Computed values

Ba2PrSbO6 (space group R-3) / HSE06 hybrid DFT (remark: 4f levels left out) / computed bandgap: 5.71 eV
Sc8MoSi7O28 (space group Cm) / r2SCAN0 / computed bandgap: 4.16 eV
YSbO$_{4}$ (space group P2$_{1}$/c, No. 14), ISPIN = 1 / r2SCAN meta-GGA / computed bandgap: 3.33 eV
ordered NiGe$_{0.125}$Si$_{0.875}$ (space group P$\bar{1}$, No. 2) / r2SCAN meta-GGA / computed bandgap: 0.00 eV
Rh$_{3}$CuAl$_{2}$ (space group P$\bar{3}$m1, No. 164) / r2SCAN meta-GGA / computed bandgap: 0.00 eV
BaIrGe3 (space group I4mm) / r2SCAN meta-GGA / computed bandgap: 0.00 eV
TaO$_{2}$Br (tantalum dioxybromide) (space group Cmcm, No. 63) / HSE06 hybrid DFT / computed bandgap: 2.82 eV
Tl$_{2}$HgSiTe$_{4}$ (space group I$\bar{4}$2m, No. 121) / HSE06 hybrid DFT / computed bandgap: 1.13 eV